Computed values

Crystal & Symmetry & Method & Result \\
\hline
TaNi$_{4}$Zn$_{5}$ & P4/mmm & DFT (r2SCAN) & electronic density of states N(E$_{F}$) with SO coupling 0.49 per eV per atom; E$_{coh}$ (SOC) 3.50 eV per atom \\
Mg$_{2}$Au$_{3}$Sn & P4/mmm & DFT (r2SCAN) & electronic density of states N(E$_{F}$) with SO coupling 0.24 per eV per atom \\